DFT results

AlBN2 [P-6m2] was studied in HSE06, where its calculated bandgap energy equals 3.7 eV. Within AM05, VMoTiN3 [Imm2] is found to have a D(E) averaged from about 0.2 eV below to about 0.2 eV above EF of 0.625 states/eV per atom.